DFT results

1. Cr₃Sn₂Se₈ [C2/m]: DFT (r2SCAN) (remark: without LO-TO splitting) highest zone-center phonon 276 cm⁻¹
2. V₃B₄ [Immm]: DFT (r2SCAN) plasma energy 5.0 eV, root mean square Fermi speed 0.46 ×10⁶ m/s, states of both spins at Fermi level 0.38 per eV per atom, electron phonon coupling lambda 0.28, transport electron phonon coupling 0.29, phonon energy below which half of the transport coupling lies 39 meV
3. CaSc2O4 [Cmcm], at 300 K: DFT (r2SCAN) lattice thermal conductivity (a) 14 W/(m K), lattice thermal conductivity (b) 10 W/(m K), lattice thermal conductivity (c) 8.6 W/(m K)
4. InS [P6̄m2]: r2SCAN+rVV10 and r2SCAN (remark: signs depend on the cell's orientation) piezoelectric stress coefficient (e22) -0.01 C/m²
5. sillenite Bi₁₂TiO₂₀: DFT (r2SCAN) electron Frohlich coupling 2.43, electron polaron binding 114 meV, electron polaron mass 1.3 m_e, hole Frohlich coupling 2.94, hole polaron binding 139 meV, hole polaron mass 2.3 m_e
6. FeCr₂SeS₃ [Cm]: r2SCAN+U and HSE06 strongest infrared line 330 cm-1, strongest infrared line's intensity 446 km/mol, total infrared intensity 2101 km/mol, highest polar longitudinal frequency 382 cm-1
7. Au7P10I [P-31m]: r2SCAN+SOC (remark: The undoped crystal's own electrons and holes change the coefficient by 10 μV/K or more up to 10¹⁸ per cm³ at 600 K and up to 10¹⁹ at 900 K, and the second set's often at heavier doping and lower temperature too. Those values, of which some even have their sign reversed, hang on the gap, and on giving electrons and holes the same relaxation time. r2SCAN usually makes a gap too narrow. HSE06 gives these bands a gap of 0.83 eV) undoped conductivity over relaxation time (300 K) 5.6e-05 ×10¹⁸ per Ω m s, undoped conductivity over relaxation time (600 K) 0.036 ×10¹⁸ per Ω m s, undoped conductivity over relaxation time (900 K) 0.38 ×10¹⁸ per Ω m s
8. cubic Rb₂GeF₆ [Fm3̄m]: DFT (r2SCAN) rms displacement along one axis at 0 K (Rb) 0.054 Å, rms displacement along one axis at 0 K (Ge) 0.044 Å, rms displacement along one axis at 0 K (F) 0.072 Å